Computed values

Experimentally, unstrained TiO2 (anatase, I41/amd) has an electron mass of 1 m_e (single crystal). According to PBEsol+U, TiO$_2$ (titanium(IV) oxide) [No. 12] (on the lattice of ZrO2) (remark: doubtful: a control may not isolate what it is meant to, or may not be quite as described) has an average electron effective mass of 5.28 m0.
At the PBE+D3(BJ) level, Hf$_2$S$_8$TiZr [No. 10] (+2.25% shear strain between [010] and [001]) (remark: doubtful) shows an average electron effective mass of 0.58 m0.
At the rev-vdW-DF2 level, hexagonal boron nitride (+1.6% uniaxial strain along [11-20]) shows an average electron effective mass of 0.52 m0.
At the DFT-PBEsol level, Ba$_6$GeO$_{10}$Si [No. 121] (-1% biaxial strain in the (110) plane) shows an average electron effective mass of 0.51 m0.
At the DFT-PBEsol level, MgNbO$_6$Ta [No. 113] (-3% biaxial strain in the (100) plane) shows an average electron effective mass of 1.34 m0.
According to DFT-PBE, a sheet of InGaSeTe has an average electron effective mass of 0.15 m0.
At the DFT-PBEsol level, CsPbI$_3$ (caesium lead triiodide) [No. 221] (on the lattice of CsPbBr3) shows an average electron effective mass of 0.07 m0.
According to DFT-PBEsol, Hf$_2$O$_8$ScTa [No. 82] (+3% biaxial strain in the (001) plane, other dimensions held) has an average electron effective mass of 1.73 m0.
At the DFT-r2SCAN level, CdMg$_3$S$_3$Te [No. 156] (+2% biaxial strain in the (0001) plane, other dimensions held) shows an average electron effective mass of 0.24 m0.
When unstrained AlAs (F-43m) is measured, the electron mass is 0.35 m_e (density-of-states, approximate). At the DFT-PBE level, zinc-blende AlAs [F-43m] (+0.5% biaxial strain in the (001) plane) (remark: doubtful: the result may have an error that comes from the set-up or the analysis) shows an average electron effective mass of 0.34 m0.
According to DFT (LDA), AlNi$_2$O$_6$Sb [No. 146] has an average electron effective mass of 0.35 m0.
At the DFT-r2SCAN level, Al$_2$InN$_6$Sc$_3$ [No. 38] shows an average electron effective mass of 0.35 m0.
According to PBE+D3(BJ), Au2IBr [I41md] has an average electron effective mass of 0.20 m0.
According to DFT (LDA), alpha-alane (aluminum trihydride) has an average electron effective mass of 0.30 m0.
According to DFT-PBE, AlGaN$_3$Sc [No. 156] (+5.4% shear strain between [1-100] and [11-20]) has an average electron effective mass of 0.46 m0.
At the DFT-r2SCAN level, CdSe$_2$Te$_2$Zn$_3$ [No. 6] (-2.4% biaxial strain in the (001) plane) shows an average electron effective mass of 0.11 m0.
At the GLLB-SC level, KLiTa2O6 [R3] shows an average electron effective mass of 0.76 m0.
At the DFT-PBEsol level, HfSiO$_4$ (hafnium(IV) silicate) [No. 150] shows an average electron effective mass of 0.66 m0.
According to rSCAN, Sr$_2$AlNbO$_6$ (strontium aluminum niobate) [No. 123] (-1% biaxial strain in the (100) plane) (remark: doubtful) has an average electron effective mass of 0.42 m0.
According to PBE+D3(BJ), HNaO$_4$SiZn [No. 19] (+2.25% biaxial strain in the (100) plane, other dimensions held) has an average electron effective mass of 0.44 m0.
At the DFT-PBE level, GePbSSe [No. 31] (+3% shear strain between [001] and [100]) shows an average electron effective mass of 0.21 m0.
According to DFT (LDA), CdSSeZn [No. 156] has an average electron effective mass of 0.10 m0.
According to mBJ, LiO$_6$RbTa$_2$ [No. 160] has an average electron effective mass of 0.85 m0.
According to PBEsol+D3(BJ), beta-antimony dioxide [No. 15] (+0.8% uniaxial strain along [001]) has an average electron effective mass of 0.77 m0.